Computed values

a-HfO2 (6.7 OH/nm²), reaction O-H* + HfCp(OMe)3 → O-Hf(OMe)3* + CpH (HfCp(OMe)3 = (cyclopentadienyl)trimethoxohafnium) at a full inhibitor layer of aniline (bound by aniline + OH* → C6H6N* + H2O; 4.2 per nm²), surface cell area 1.19 nm² | ωB97M-V//r2SCAN+rVV10 (remark: not checked against measurements; from a constrained structure, not a true saddle; one patch of a glass that a learned potential made) | transition-state level, with the zero of energy at the separated reactants: 3.00 eV | barrier height measured from the adsorbed state: 3.82 eV | TS energy on the inhibited surface relative to that on the uninhibited surface, each at its best site: 4.52 eV
Cu(100) (clean surface), reaction Ru(tmm)(CO)3 → Ru(tmm)(CO)2* + CO* (Ru(tmm)(CO)3 = tricarbonyl(trimethylenemethane)ruthenium) at a full inhibitor layer of aniline (bound by aniline → C6H6N* + ½ H2; 3.9 per nm²), less one molecule per cell,, surface cell area 1.01 nm² | rev-vdW-DF2//r2SCAN+rVV10 (remark: not checked against measurements; the inhibitors move aside, over an unknown barrier; the top may be a constrained point on the way into the layer) | transition-state level, with the zero of energy at the separated reactants: 0.01 eV | TS energy on the inhibited surface relative to that on the uninhibited surface, each at its best site: 0.51 eV
amorphous SiO2 with 4.1 OH per nm², reaction O-[C6H15Si]* + Ru(EtCp)2 → O-Ru(EtCp)* + [C6H15Si]EtCp (Ru(EtCp)2 = bis(ethylcyclopentadienyl)ruthenium) at a full inhibitor layer of (tert-butyl)(dimethylamino)dimethylsilane (bound by SiMe2(tBu)(NMe2) + H* → SiC6H15* + C2H7N; 2.1 per nm²), less one molecule per cell,, 1.45 nm² cell, gas at 10 Pa | transition-state theory on rev-vdW-DF2//r2SCAN+rVV10 (remark: not checked against measurements; from a constrained structure, not a true saddle; one patch of a glass that a learned potential made; the slab has a lower form; with estimated vibrations) | log10 k_fwd (k_fwd in s⁻¹, adsorbed reactant) at 250 °C: -37.7
bare Ru(0001), tris(dimethylamino)silane adsorbed on a full inhibitor layer of butanethiol (bound by BuSH → C4H9S* + ½ H2; 5.7 per nm²), less one molecule per cell,, 1.57 nm² cell | r2SCAN+rVV10 (remark: not checked against measurements) | energy of molecular adsorption, with negative values meaning bound: -0.60 eV
fluorine-functionalized amorphous Al2O3 at a coverage of 7.2 F/nm², MoCl5 adsorbed on a full inhibitor layer of aniline (bound by aniline → aniline*; 0.9 per nm²), surface cell area 1.11 nm² | r2SCAN+rVV10 (remark: not checked against measurements; includes a rearrangement of the surface; one patch of a glass that a learned potential made; the slab has a lower form) | energy of molecular adsorption, with negative values meaning bound: -1.06 eV
W(110), with half a layer of O in threefold hollows (2×1), reaction Ru(tmm)(CO)3 → C7H5O3Ru* + H* (by C-H scission, on the surface's metal atoms; Ru(tmm)(CO)3 = tricarbonyl(trimethylenemethane)ruthenium), 1.13 nm² cell, gas at 10 Pa | transition-state theory on rev-vdW-DF2//r2SCAN+rVV10 (remark: this method missed its lab check on sticking probabilities; a lower, reacted state exists; a structure isn't fully relaxed; the saddle may be that of another motion) | log10(k_rev/s⁻¹) at 250 °C: 2.2 | log10 γ (γ = reaction probability per collision) at 250 °C: -7.4
pristine TiN(100), reaction [C6H6N]* + SiH3(NSi2H6) → NSi2H6* + [C6H6N]SiH3* at a full inhibitor layer of aniline (bound by aniline → C6H6N* + ½ H2; 4.5 per nm²), less one molecule per cell,, surface cell area 1.78 nm² | r2SCAN+rVV10 (remark: not checked against measurements; an unconfirmed saddle) | transition-state level, with the zero of energy at the separated reactants: 0.43 eV | barrier height measured from the adsorbed state: 1.64 eV